Calculated properties

We ran r2SCAN+U on Bi2NiTiO6 (space group R3) and found that its shear modulus is 49.3 GPa, its Young's modulus is 129 GPa, its Poisson ratio is 0.31, its density is 8.26 g/cm³, its hydrostatic bulk modulus is 106 GPa and its universal anisotropy index is 0.99. When Ca3MoO6 (space group P21/c) is calculated with r2SCAN meta-GGA, the shear modulus is 67.4 GPa, the Young's modulus is 172 GPa, the Poisson ratio is 0.28, the density is 4.06 g/cm³, the hydrostatic bulk modulus is 130 GPa and the universal anisotropy index is 0.25. When Ba₂Mn₂TiSi₂O₉(PO₄) (space group No. 2) is calculated with r2SCAN+U, the shear modulus is 39.9 GPa, the Young's modulus is 103 GPa, the Poisson ratio is 0.29, the density is 4.33 g/cm³, the hydrostatic bulk modulus is 70.7 GPa and the universal anisotropy index is 1.5. We ran r2SCAN meta-GGA on LaMg₂Cu (space group No. 63) and found that its shear modulus is 27.3 GPa, its Young's modulus is 69.1 GPa, its Poisson ratio is 0.26, its density is 4.45 g/cm³, its hydrostatic bulk modulus is 48.5 GPa and its universal anisotropy index is 0.71.